{"formula": "methylated a-SiO2 (SiOCH model) with 2.8 Si-CH3 and 1.4 OH per nm²", "case": "(2,4-dimethylpentadienyl)(ethylcyclopentadienyl)ruthenium adsorbed, A = 1.45 nm² per cell", "xc": "optB88-vdW//r2SCAN+rVV10", "remark": "not checked against measurements; one patch of a glass that a learned potential made; the slab may have a lower form", "molecular adsorption energy (negative if bound) [eV]": -1.19}